1. Si self-diffusion in bulk diamond-cubic Si, with charge 0: DD-PBE0 (remark: not checked against measurements; not relaxed in its magnetic state) energy of formation of a Si vacancy 3.92 eV